We ran r2SCAN + spin-orbit coupling on hexagonal LaHTe (No. 187) and found that its valence split off energy is 0.61 eV, its valence spin splitting is 0.00 meV and its conduction spin splitting is 0.00 meV.